| Formula | Symmetry | System | Theory | Result | measured |
|---|---|---|---|---|---|
| Ni12Ir4Ge10BAs5 | P1 | (010) surface, no spin | r2SCAN meta-GGA | specific surface energy 1.16 J/m^2 | - |
| CrTe7O16 | P1 | - | r2SCAN meta-GGA | density ρ 5.75 g/cm³; energy relative to the most stable decomposition products 36 meV atom⁻¹; cohesive energy 3.88 eV per atom | - |
| Ba2Ru7O18 | P-1 | - | r2SCAN meta-GGA | total magnetic moment per atom 0.00 Bohr magnetons per atom | - |
| ZrPbO3 | Amm2, #38 | start: r²SCAN, carriers: electrons | G0W0@r2SCAN, with spin-orbit coupling where it matters, at 300 K | m*_DOS (electrons, G0W0) 0.66 m_0 | - |
| PtNi2Ti | Cmcm, #63 | - | r2SCAN meta-GGA | G 110 GPa; Young's modulus 283 GPa | - |
| CdBeSe2 | Cc | - | HSE06 hybrid DFT | computed smallest direct gap 2.85 eV | - |
| Zn3Na6Si3Se8S4 | I-42m, #121 | face: (1 0 6) | r2SCAN+rVV10 | weighted surface energy of the Wulff shape 0.42 J/m^2; Wulff area fraction of the main facet family 37 %; flatness of the Wulff construction 1; Wulff shape elongation 2.18; ECS sphericity 0.88; formation energy E_f of 5 nm NPs -0.907 eV per atom | - |
| rock-salt SrO | Fm-3m, #225 | - | r2SCAN meta-GGA | EST(h⁺) 0.36 eV; ε_STH − ε_VBM 1.32 eV | - |
| Lu3Ba4NaH6O6 | Cmmm, #65 | - | r2SCAN meta-GGA | total magnetic moment per atom 0.00 Bohr magnetons per atom | - |
| zinc-blende MgSe | - | - | r2SCAN+rVV10 | G 17 GPa; Young's modulus 46 GPa | - |
| SrSiO3 | C2/c, #15 | - | r2SCAN meta-GGA | total magnetic moment per atom 0.00 Bohr magnetons per atom | - |
| TaRuO4 | P-421m, #113 | neutral V_O, O-rich | r2SCAN meta-GGA | energy of formation 4.55 eV | - |
| ThHfO4 | C2/c | - | r2SCAN+rVV10 | computed VBM–CBM gap 5.17 eV | - |
| SnIn2HgP4 | I-42m, #121 | - | r2SCAN+rVV10 | mean atomic volume 25.3 Å3/atom | - |
| Ta2Ag3Cs6SbTe12 | Cc, #9 | - | HSE06 hybrid DFT | computed smallest direct gap 2.03 eV; computed fundamental gap including spin–orbit effects 1.90 eV | - |
| SnMgCaS4 | Pnma, #62 | - | r2SCAN+rVV10 | mean atomic volume 24.1 Å3/atom | - |
| AlCuCa | P-6m2, #187 | - | r2SCAN meta-GGA | total magnetic moment per atom 0.00 Bohr magnetons per atom | - |
| NiWO4 | P2/c | - | HSE06 hybrid DFT | computed VBM–CBM gap 3.92 eV | band gap 2.97 eV (wolframite) |
| LaYI2Cl4 | R32 | - | an estimate of Ce³⁺'s light (r2SCAN+U ΔSCF and a learned potential's force constants) | estimated Stokes shift for trivalent cerium 0.10 eV; predicted full width at half maximum of each of the two Ce³⁺ emission sub-bands at 300 K 121 meV | - |
| NiVO3 | P-1 | - | r2SCAN+U (on a learned potential's structures, which DFT didn't relax again where its forces were small, with any size correction from that potential's own relaxations) | migration barrier Em for 3D O diffusion by the vacancy mechanism 1.25 eV | - |
| AlAg5 | P-62m, #189 | slab: large | r2SCAN meta-GGA | meta-GGA (r2SCAN) adsorption energy for *H 0.02 eV | - |
| Ba3SnS5 | Pnma | (010) surface | r2SCAN meta-GGA | specific surface energy 0.32 J/m^2 | - |
| PdLu6Ge2Si8 | Pmm2, #25 | He_i | r2SCAN meta-GGA | Eb of one added He atom -1.48 eV; volume occupied by a single inserted He atom 5.6 Å^3; change in the cell's net magnetic moment due to a single helium interstitial 0.00 μ_B | - |
| Nb5In4CuO20 | P2/c, #13 | - | r2SCAN meta-GGA | compression modulus 181 GPa | - |
| Ca2SnTe3 | P-3m1 | - | r2SCAN meta-GGA | formation energy per atom -1.34 eV per atom | - |
| NbCa2O4 | Pbca, #61 | (111) facet | r2SCAN meta-GGA | specific surface energy 0.99 J/m^2 | - |
| Ta15RuBa8O48 | P312, #149 | - | PBE0 | density ρ 6.91 g/cm³; energy relative to the most stable decomposition products 3 meV atom⁻¹ | - |
| AlZn2Ni4Ge | R-3m, #166 | (01-15) facet, no spin | r2SCAN meta-GGA | specific surface energy 1.63 J/m^2 | - |
| SnSrS2 | R-3m, #166 | - | r2SCAN+rVV10 | compression modulus 58 GPa | - |
| HgCu2SiO4 | Pmn21, #31 | - | HSE06 hybrid DFT | computed VBM–CBM gap 0.41 eV | - |
| InMg11Se8S4 | P1, #1 | no spin | HSEsol | formation energy per atom -1.35 eV per atom | - |
| Y4Sr3O9 | C2/m, #12 | Ca_Y | r2SCAN, against HSE06's band edges | EA − EV of the dopant 1.08 eV; energy separation between the deepest defect level and the nearest band edge 1.08 eV | - |